Computed values

Formula; Space group; Theory; Remark; Net magnetic moment [μB per atom]
Pd2BaSi2; #139; DFT-r2SCAN; -; 0.0
IrPd2SbTe2; #62; DFT-r2SCAN; -; 0.0
Tc5Si3; #140; DFT-r2SCAN; -; 0.0
Zn2Ni3Lu6; #139; DFT-r2SCAN; -; 0.0
ZnInO5P; #62; r2SCAN+rVV10; -; 0.0
K2NiF4-type NiPr2O4; -; DFT-r2SCAN; 4f moments left out; 0.0
strontium tetraborate; #31; DFT-r2SCAN; -; 0.0
copper germanate; #51; DFT-HSE06; the magnetic order is undecided; 0.0
NdKTeSe; #160; r2SCAN+rVV10; 4f moments left out; 0.0
CsTa(PO4)2; P-3; r2SCAN+rVV10; -; 0.0
Zr3Si21N32; #174; DFT-r2SCAN; -; 0.0
Mo2KO4F5; #31; HSE06+D3; -; 0.0
copper indium diselenide; #12; r2SCAN+rVV10; -; 0.0
ReAlO4; #12; r2SCANh; -; 0.0
ThSc8Ge2S8; #63; DFT-r2SCAN; -; 0.0
Al28SiC20; #148; SCAN; -; 0.0